Within r²SCAN+rVV10//rev-vdW-DF2, Pt2B (space group P6_3/mmc, #194) (remark: not checked against measurements) is found to have a heat of formation at 298 K from harmonic phonons of -0.198 eV per atom.
MoSi2-type Ti2Zn was studied in rev-vdW-DF2 (remark: not checked against measurements), where its heat of formation at 298 K from harmonic phonons equals -0.164 eV per atom.